Simulation summary

Q: What does MACE-MPA-0 (machine-learned potential) give for Ni2AuIn2 (P3m1, No. 156)?
A: The single-crystal elastic constant C44 is 37.19 GPa.